First-principles data

According to RPBE, grain-boundary Pd in fcc Cu (Σ9 asymmetric tilt, planes (111)/(-1-15), axis [1-10]) (one segregated atom for every 1.00 nm² of boundary) (remark: only its sign in r2SCAN was checked against measurements) has a ΔW_sep per solute atom (Rice-Wang), as-cleaved solute site, negative for embrittlement of 0.05 eV.
At the ωB97M-V/SMD//B3LYP-D4 level, the aqueous oxidation of the Si-P bond of Si(OH)3-PH2 (a cluster model of phosphorus-doped silicon) by HO2⁻ (3 additional explicit water molecules, 1 M etchant, stepwise oxidation) (remark: this method missed its lab check) shows a Gibbs energy change ΔG for forming the prereaction complex from the separated reactants at 25 °C of -19.2 kJ mol⁻¹, a first transition-state free energy referenced to the reactants at infinite separation (silicon–oxygen bond formation, 25 °C) of 19.3 kJ mol⁻¹, a ΔG(INT1, adduct) at 25 °C relative to separated reactants of 1.6 kJ mol⁻¹, a ΔG(isolated reactants → transition state 2) for cleavage of the Si–P bond at 25 °C of 14.2 kJ mol⁻¹, a G(INT2) − G(separated reactants) at 25 °C (bond broken, new group on the center) of -18.3 kJ mol⁻¹ and a ΔG of TS3 relative to separated reactants (P–O formation, O–O scission, 25 °C) of 31.6 kJ mol⁻¹.
According to r2SCAN+rVV10, polar orthorhombic (Pca21) HfO2 with Tb on 12.5% of the cation sites and compensating vacancies on 3.12% of the O sites (stress-free, single Hf28Tb4O62 special quasirandom structure, collective polarization reversal through the nonpolar tetragonal intermediate) has a mean distance moved by the anions relative to the cations of 0.409 Å and an effective charge per anion over the polarization reversal path of -1.99 e.
At the PBEsol ΔSCF on r2SCAN+rVV10 geometries level, a C atom (in C4H11O2Si; bonded to 3 H and C; one of 2 alike) of the adsorbed product of the step O-Si(OEt)3* → O-SiH(OEt)2* + MeCH=O (earlier: Si(OEt)4 binds at O-H and loses OEt as EtOH) on α-cristobalite SiO2(101) with 4.9 single silanols per nm² (coverage 0.61 per nm²) (remark: its lab check passed, but had no case like this; the product may have lower forms) shows a BE(C 1s) relative to E_vac of the surface prior to adsorption (single-line experimental calibration) of 290.54 eV.
According to r²SCAN, the fluorine–sulfur complex (F_{O}–S_{O}) in monoclinic HfO2 (q = -1, 3-fold coordinated O site, host O–Hf bond lengths 2.04–2.14 Å) has a q_Bader(Hf) for one atom 4.3 Å from the defect center of 2.53 e, a q_Bader(Hf) for one atom 4.9 Å from the defect center of 2.64 e, a q_Bader(Hf) for one atom 5.0 Å from the defect center of 2.63 e and a q_Bader(Hf) for one atom 5.1 Å from the defect center of 2.63 e.
According to LAK + Landauer transport, Sn at the Σ7 (321)[-111] symmetric tilt grain boundary in bcc Mo (substituting for Mo, 2.69 solute atoms per nm²) (remark: the same calculation in r2SCAN missed its lab check on pure metals' clean boundaries; may not be converged) has a ΔγGB (specific resistance change from the clean GB) of 0.197 fΩ m², an AR of 0.998 fΩ m², an electron reflection coefficient R (mean) of 53.3 % and a Landauer conductance divided by cross-sectional area of 0.5343 ×10¹⁵ S/m².
According to rev-vdW-DF2, one Hf atom on free-standing monolayer 1H-TaS2 with O in place of one S of the upper face (at the transition state for passing through) has a height relative to the layer mid-plane (negative below) of -1.15 Å, a Bader charge of Hf of 1.93 e, a Hirshfeld moment on Hf of 0.00 μ_B, a total magnetic moment of 0.0 μ_B, a shortest Hf-O distance of 2.00 Å and a shortest Hf-S distance of 2.29 Å.
At the PBE0-D3(BJ)/SMD//B3LYP-D4 level, HF-mediated Si–O bond scission in the SiO2 model cluster Si(OH)3-OSi(OH)3 in water (1 extra explicit H2O, 1 M etchant, associative mechanism) (remark: this method missed its lab check; the change with temperature is unreliable) shows a log10 of the Eyring rate constant per bond (s⁻¹) at 80 °C and 1 M etchant of 1.3.
At the ωB97M-V/SMD//B3LYP-D4 level, Ta–O bond cleavage in TaO(OH)2-OTaO(OH)2 (Ta2O5 cluster model) by HF2⁻ and NH4⁺ in aqueous solution (3 additional explicit water molecules, 1 M preassociated etchant, incoming ligand binds to the metal first) (remark: this method missed its lab check; includes the metal's uptake of water; the metal may hold too few waters; forms with a further bridge, which can be much lower, were left out) shows a Gibbs energy change ΔG for forming the prereaction complex from the separated reactants at 25 °C of -68.7 kJ mol⁻¹, a relative free energy ΔG of IM1 at 25 °C (bond still intact, new ligand other than water at the metal centre, separated reactants taken as zero) of -133.7 kJ mol⁻¹, a ΔG(TS3, 2 H transfers) vs. separated reactants at 25 °C of -108.0 kJ mol⁻¹, a Gibbs energy ΔG at 25 °C of the third intermediate referenced to the separated reactants (uncleaved bond, new ligand other than water at the metal centre) of -146.2 kJ mol⁻¹ and a ΔG(separated reactants → product complex) at 25 °C of -132.1 kJ mol⁻¹.
According to ωB97M-V/C-PCM//B3LYP-D4, the SiH2-Si + HF2⁻ reaction in water (Si–Si cleavage, (100)-like edge of the H-capped Si10 cage) (explicit solvation by 3 further H2O, 1 mol dm⁻³ etchant, by an associative mechanism) (remark: this method missed its lab check; rough, as its top isn't a saddle; B3LYP-D4 and ωB97M-V disagree, so the saddle may be misplaced) has a log10 of the Eyring rate constant per bond (s⁻¹) at 25 °C and 1 M etchant of -3.1.
At the r2SCAN+rVV10 level, the reaction GeH3Cl(g) → GeH3* + Cl* (dissociative adsorption; GeH3 goes to the Si rest atom and Cl to the Si adatom) at an adatom and the nearest rest atom (bare Si and bare Si) on clean Si(111)-(2×2) with adatoms (1.54 nm² slab cell) shows a zero-point vibrational energy (ZPVE) correction to the barrier height, measured from the adsorbed state of -0.03 eV, a ZPE(TS) − ZPE(separated reactants) of -0.02 eV, a ZPE correction to the adsorption energy of the unreacted adsorbed state of 0.01 eV and a ΔE_ZPE of the product state, referenced to the separated reactants of 0.03 eV.
At the r²SCAN level, one excess Ge atom in HfC (Fm-3m) (having replaced one C by kick-out, that C pushed off its site) shows a Bader charge on Ge of -0.89 e, a Ge site moment, m(Ge) of 0 μ_B, a relaxation volume ΔV_rel of 19.7 Å³, a minimum Ge-C distance of 2.07 Å and a minimum Ge-Hf distance of 2.51 Å.
At the ωB97M-V//r2SCAN+rVV10 level, the etch reaction MgF2(s) + iPrOH(g) → MgF(OiPr)(g) + HF(g) of MgF2 in its bulk form (P42/mnm) (remark: only r2SCAN+rVV10 has a lab check's verdict) shows a ΔE_overall per atom removed of 4.82 eV.
According to r²SCAN, an O dangling bond on a single Si near the SiO2/Si(111) interface (model 2) (0.7 Å into the amorphous SiO2 from interface 2, total charge 0, reaction: O-H → bare O + H in a nearby bond) (remark: one path at one site in one model; only H's modes are counted; not checked against measurements) has a zero-point energy contribution to the forward reaction barrier for hydrogen (¹H) of -0.170 eV, a ZPE correction to Ea,fwd with D in place of H of -0.120 eV, a zero-point energy correction to the reverse barrier for hydrogen of -0.052 eV, a ZPE(transition state) − ZPE(final state) for deuterium of -0.036 eV, a zero-point energy correction to the reaction energy, with hydrogen of -0.119 eV and a ZPE correction to the reaction energy (D) of -0.084 eV.
According to RPBE on rescaled PBEsol geometries, the (132) Ni surface (Fm-3m) (vicinal to (111), no surface reconstruction) (remark: not checked against measurements) has a γ_surf of 2.04 J/m². When Ni (Fm-3m) is measured, the mean surface energy is 2.28 J/m².
At the rev-vdW-DF2 level, I-precovered (5.9 atoms/nm²), Si-terminated C54-TiSi2(111) with adsorbed TiCl4 (simulation cell of 1.36 nm² in the surface plane) (remark: the layer has a lower arrangement that the search missed) shows a net Bader charge of the adsorbate of -0.10 e, a change in surface work function after adsorption of 0.09 eV and a wavenumber of the stiffest harmonic adsorbate mode of 483 cm-1.